When the band of the symmetric Si-H stretch of SiH3 bonded to Ge (one mode per cell) at the reacting site after the step SiH4(g) → SiH3* + H* (at neighbouring atoms of two dimers in one row (bare Si and bare Ge)) on clean Si(001)-2×1 (2.4 nm² cell) is calculated with rev-vdW-DF2 (remark: the product may have lower forms), the mean length of the stretching bonds is 1.495 Å.

We ran rev-vdW-DF2 on the band of the antisymmetric C-H stretch of CH3 bonded to C (6 modes per cell) at the reacting site after the step O-H* + Hf(NEtMe)4 → O-Hf(NEtMe)3* + HNEtMe on α-cristobalite SiO2(101) with 4.9 single silanols per nm² (1.6 nm² cell) (remark: the product may have lower forms) and found that its mean length of the stretching bonds is 1.102 Å.